{"formula": "Ag15Cd8InSi8Se24S8", "sg": "P1", "xc": "HSEsol", "calculated band gap [eV]": 1.21}